Simulation summary

Crystal; Symmetry; Case; Method; Result; lab value
orthorhombic NiAuSn(212) surface; Pnma, orthorhombic; spin-unpolarized; r²SCAN; surface energy 1.08 J/m^2; -
cubic potassium antimonide; -; -; r²SCAN; computed band gap 1.33 eV; band gap 1.4 eV (cubic, p-type)